First-principles data

Compound, Space group, Case, Method, Remark, Surface energy [J/m²]
Np(1 0 0) slab, "P4/nmm, No. 129", 11.4 Å thick film, LDA+SOC, doubtful: it includes the strain energy of another functional's geometry, 2.39
Br4FeTl(0 0 1) slab, "Pnna, No. 52", 15.2 Å thick film, HISS, not the ground state; doubtful: it includes the strain energy of another functional's geometry, 0.03
AuBiSn(1 1 0) slab, "F-43m, No. 216", 4.8 Å thick film, PBEsol, -, 0.46
Au13Cu2(1 0 0) slab, "P-1, No. 2", 9.9 Å thick film, EAM (force field), -, 1.52
Ti6MoCo5, Cmmm, "(010) surface, 18.8 Å film", PBEsol, -, 2.19
AlNiS2(1 1 0) slab, "I-42d, No. 122", 7.3 Å thick film, HSE06, doubtful: it includes the strain energy of another functional's geometry, 0.35
GaPt2Si(0 0 1) slab, "P2_1/m, No. 11", 18.7 Å thick film, LDA, doubtful: it includes the strain energy of another functional's geometry, 1.56
Ta3Al, Cmcm, "(010) surface, 14.2 Å film", r2SCAN, -, 2.74
NbRu5Ti4(1 1 0) slab, "P4/mmm, No. 123", 6.5 Å thick film, BLYP, doubtful: it includes the strain energy of another functional's geometry, 1.94
AgIn2PSe2(1 0 0) slab, "I-4m2, No. 119", 8.4 Å thick film, LDA, doubtful: it includes the strain energy of another functional's geometry, 0.56
Nb3Ti(1 1 0) slab, "Fm-3m, No. 225", 18.4 Å thick film, r2SCAN+SOC, -, 2.10
MoV4(0001) slab, "R-3m, No. 166", 17.4 Å thick film, PET-MAD-S 1.6 (machine-learned potential), -, 3.28
Ca2Ga2SrZn2(11-20) slab, "R-3m, No. 166", 4.5 Å thick film, HSE12, doubtful: it includes the strain energy of another functional's geometry, 0.70
Mg2Cd3S5, I-4m2, "(100) surface, 8.2 Å film", HSE06, -, 0.48
CdMgS2(0 1 0) slab, "Pna2_1, No. 33", 8.1 Å thick film, HSE06, -, 0.47
BaF6V2(11-20) slab, "P-31m, No. 162", 8.3 Å thick film, CHGNet 0.3.0 (machine-learned potential), not the ground state, 0.46
AuBr7Cs2(1 0 0) slab, "I4/mmm, No. 139", 15.9 Å thick film, PET-OMAD-S+D3(BJ) (machine-learned potential), -, 0.22
Au2Si2Sm(1 0 0) slab, "I4/mmm, No. 139", 4.3 Å thick film, PET-OMat-S (machine-learned potential), -, 1.06
MnP-type PdSi(1 1 0) slab, "Pnma, No. 62", 5.8 Å thick film, r2SCAN+SOC, doubtful: it includes the strain energy of another functional's geometry, 1.44
AgCaGeNi(1 0 0) slab, "P4/nmm, No. 129", 9.8 Å thick film, r2SCAN, -, 0.81
BeHgS2(1 1 0) slab, "I-42d, No. 122", 7.7 Å thick film, r2SCAN+D3(BJ), doubtful: it includes the strain energy of another functional's geometry, 0.56
CaMgGa2, Fm-3m, "(110) surface, 7.3 Å film", PET-OMAD-S (machine-learned potential), -, 0.63
Au3Zn(11-20) slab, "P-6m2, No. 187", 7.3 Å thick film, SevenNet-0 (machine-learned potential), -, 0.73
NbCuTe2, P21/m, "(010) surface, 7.5 Å film", r2SCAN, -, 0.55
BaNi3P2, C2/m, "(100) surface, 19.8 Å film", PBEsol, -, 1.24
MgPdPtZr(1 1 0) slab, "F-43m, No. 216", 13.7 Å thick film, rMS-RPBEl, doubtful: it includes the strain energy of another functional's geometry, 1.37
YNiAl3, Pnma, "(001) surface, 21.1 Å film", PET-OMat-S (machine-learned potential), -, 1.52
AuPd2Sn4(10-11) slab, "R-3m, No. 166", 11.2 Å thick film, optB86b-vdW, doubtful: it includes the strain energy of another functional's geometry, 0.82
Nb5Mo3, P4/mmm, "(110) surface, 4.5 Å film", r2SCAN+D3(BJ)-ATM, doubtful: it includes the strain energy of another functional's geometry, 2.89
Y4ZnC2Bi, P-6m2, "(11-20) surface, 9.1 Å film", HSE06, doubtful: it includes the strain energy of another functional's geometry, 0.90
Al2MgPt4Y(11-20) slab, "R-3m, No. 166", 6.4 Å thick film, r2SCAN+D3(BJ)-ATM, doubtful: it includes the strain energy of another functional's geometry, 1.65
Cu2Ni2Ru(11-20) slab, "R-3m, No. 166", 6.4 Å thick film, HSE06, doubtful: it includes the strain energy of another functional's geometry, 1.46